K3NaGa4O8 (Pca21), temperature: 300 by Boltzmann equation in PET-MAD, on a structure that the potential relaxed and DFT didn't -> share of the heat-carrying phonons' scattering that is by four-phonon collisions at 300 K by the Boltzmann equation in a learned potential 16.0 %, free path beyond which half of the heat is carried at 300 K by the Boltzmann equation in a learned potential 6.0 nm, lattice thermal conductivity along a at 300 K by the Boltzmann equation in a learned potential 1.13 W/(m K), lattice thermal conductivity along b at 300 K by the Boltzmann equation in a learned potential 1.02 W/(m K), lattice thermal conductivity along c at 300 K by the Boltzmann equation in a learned potential 1.39 W/(m K)
Cu2ZnSiSe4 (I-42m), temperature: 300 by Boltzmann equation in PET-MAD, on a structure that the potential relaxed and DFT didn't -> share of the heat-carrying phonons' scattering that is by four-phonon collisions at 300 K by the Boltzmann equation in a learned potential 17.9 %, free path beyond which half of the heat is carried at 300 K by the Boltzmann equation in a learned potential 133.8 nm, lattice thermal conductivity along a at 300 K by the Boltzmann equation in a learned potential 4.78 W/(m K), lattice thermal conductivity along b at 300 K by the Boltzmann equation in a learned potential 4.78 W/(m K), lattice thermal conductivity along c at 300 K by the Boltzmann equation in a learned potential 4.52 W/(m K)
ordered Mg0.5Cd0.5S (P-4m2), temperature: 300 by Boltzmann equation in PET-MAD, on a structure that the potential relaxed and DFT didn't -> share of the heat-carrying phonons' scattering that is by four-phonon collisions at 300 K by the Boltzmann equation in a learned potential 15.0 %, free path beyond which half of the heat is carried at 300 K by the Boltzmann equation in a learned potential 35.5 nm, lattice thermal conductivity along a at 300 K by the Boltzmann equation in a learned potential 9.69 W/(m K), lattice thermal conductivity along b at 300 K by the Boltzmann equation in a learned potential 9.69 W/(m K), lattice thermal conductivity along c at 300 K by the Boltzmann equation in a learned potential 4.57 W/(m K)
Ag4Co4Au3Ir3O14 (R3), temperature: 300, grain: 50 by Boltzmann equation in PET-MAD, on a structure that the potential relaxed and DFT didn't -> share of the heat-carrying phonons' scattering that is by four-phonon collisions at 300 K by the Boltzmann equation in a learned potential 12.2 %, free path beyond which half of the heat is carried at 300 K by the Boltzmann equation in a learned potential 63.4 nm, lattice thermal conductivity along a at 300 K by the Boltzmann equation in a learned potential 11.45 W/(m K), lattice thermal conductivity along b at 300 K by the Boltzmann equation in a learned potential 11.45 W/(m K), lattice thermal conductivity along c at 300 K by the Boltzmann equation in a learned potential 13.52 W/(m K), mean lattice thermal conductivity in grains of 50 nm at 300 K by the Boltzmann equation in a learned potential 5.38 W/(m K)
KCdInP2 (P3m1), temperature: 300 by Boltzmann equation in PET-MAD, on a structure that the potential relaxed and DFT didn't -> share of the heat-carrying phonons' scattering that is by four-phonon collisions at 300 K by the Boltzmann equation in a learned potential 15.3 %, free path beyond which half of the heat is carried at 300 K by the Boltzmann equation in a learned potential 26.3 nm, lattice thermal conductivity along a at 300 K by the Boltzmann equation in a learned potential 3.57 W/(m K), lattice thermal conductivity along b at 300 K by the Boltzmann equation in a learned potential 3.57 W/(m K), lattice thermal conductivity along c at 300 K by the Boltzmann equation in a learned potential 1.13 W/(m K)
CsRb2InAs2 (Ibam), temperature: 300 by Boltzmann equation in PET-MAD, on a structure that the potential relaxed and DFT didn't -> share of the heat-carrying phonons' scattering that is by four-phonon collisions at 300 K by the Boltzmann equation in a learned potential 23.0 %, free path beyond which half of the heat is carried at 300 K by the Boltzmann equation in a learned potential 1.9 nm, lattice thermal conductivity along a at 300 K by the Boltzmann equation in a learned potential 0.32 W/(m K), lattice thermal conductivity along b at 300 K by the Boltzmann equation in a learned potential 0.26 W/(m K), lattice thermal conductivity along c at 300 K by the Boltzmann equation in a learned potential 0.50 W/(m K)
TiSn7O16 (Cmmm), temperature: 300 by Boltzmann equation in PET-MAD, on a structure that the potential relaxed and DFT didn't -> share of the heat-carrying phonons' scattering that is by four-phonon collisions at 300 K by the Boltzmann equation in a learned potential 4.0 %, free path beyond which half of the heat is carried at 300 K by the Boltzmann equation in a learned potential 67.3 nm, lattice thermal conductivity along a at 300 K by the Boltzmann equation in a learned potential 23.39 W/(m K), lattice thermal conductivity along b at 300 K by the Boltzmann equation in a learned potential 21.04 W/(m K), lattice thermal conductivity along c at 300 K by the Boltzmann equation in a learned potential 28.07 W/(m K)
K3AgBa4Zr4Nb4O24 (P-43m), temperature: 300 by Boltzmann equation in PET-MAD, on a structure that the potential relaxed and DFT didn't -> share of the heat-carrying phonons' scattering that is by four-phonon collisions at 300 K by the Boltzmann equation in a learned potential 13.0 %, free path beyond which half of the heat is carried at 300 K by the Boltzmann equation in a learned potential 3.1 nm, lattice thermal conductivity along a at 300 K by the Boltzmann equation in a learned potential 3.65 W/(m K), lattice thermal conductivity along b at 300 K by the Boltzmann equation in a learned potential 3.65 W/(m K), lattice thermal conductivity along c at 300 K by the Boltzmann equation in a learned potential 3.65 W/(m K)
NaTl6In7S14 (R-3), temperature: 300 by Boltzmann equation in PET-MAD, on a structure that the potential relaxed and DFT didn't -> share of the heat-carrying phonons' scattering that is by four-phonon collisions at 300 K by the Boltzmann equation in a learned potential 12.6 %, free path beyond which half of the heat is carried at 300 K by the Boltzmann equation in a learned potential 4.0 nm, lattice thermal conductivity along a at 300 K by the Boltzmann equation in a learned potential 1.03 W/(m K), lattice thermal conductivity along b at 300 K by the Boltzmann equation in a learned potential 1.03 W/(m K), lattice thermal conductivity along c at 300 K by the Boltzmann equation in a learned potential 0.71 W/(m K)
CuBe30AlTe32 (P-43m), temperature: 300 by Boltzmann equation in PET-MAD, on a structure that the potential relaxed and DFT didn't -> share of the heat-carrying phonons' scattering that is by four-phonon collisions at 300 K by the Boltzmann equation in a learned potential 7.7 %, free path beyond which half of the heat is carried at 300 K by the Boltzmann equation in a learned potential 260.7 nm, lattice thermal conductivity along a at 300 K by the Boltzmann equation in a learned potential 26.34 W/(m K), lattice thermal conductivity along b at 300 K by the Boltzmann equation in a learned potential 26.34 W/(m K), lattice thermal conductivity along c at 300 K by the Boltzmann equation in a learned potential 26.34 W/(m K)